beta-mercury sulfide, +1.5% biaxial strain parallel to (001), zero out-of-plane strain by DFT-r2SCAN -> energy relative to the unstrained cell 4.127 meV/atom, mean in-plane stress, positive in tension 1.696 GPa
Cr3Ge (Pm-3n, No. 223), (111)-plane biaxial strain: -3% by DFT-r2SCAN -> energy relative to the unstrained cell 34.16 meV/atom, mean in-plane stress, positive in tension -16.22 GPa